Calculated properties

formula  symmetry  system  method  workfunction [eV]
Ba2Pb  Pnma  (001) surface, 21.2 Å film  SG4  2.6
tetragonal MgHf2Ir3  #123  (101) slab, 6.0 Å thick film  DFT (LDA)  3.6